- MgZr<sub>3</sub>Ti<sub>2</sub> (#123), neutral zirconium-on-magnesium antisite (ZrMg), relative to the pure elements, supercell of 24 atoms: DFT-HSE06 (remark: doubtful: it includes the strain energy of another functional's geometry) defect formation enthalpy ΔH<sub>f</sub> 1.01 eV
- Ti<sub>6</sub>Ni<sub>7</sub> (#166), neutral missing titanium atom (VTi) (15-fold site), Ti-rich limit, 52-atom supercell: PET-MAD-S 1.6 (machine-learned potential) defect formation enthalpy ΔH<sub>f</sub> 2.89 eV
- Ti<sub>6</sub>PtAu (#200), neutral missing titanium atom (VTi), relative to the pure elements, supercell of 32 atoms: DFT-r2SCAN defect formation enthalpy ΔH<sub>f</sub> 2.52 eV
- InAl<sub>2</sub>BP<sub>4</sub> (#6), neutral missing aluminum atom (VAl) (site 1 of 2), relative to the pure elements, supercell of 32 atoms: PET-OMat-S (machine-learned potential) defect formation enthalpy ΔH<sub>f</sub> 3.17 eV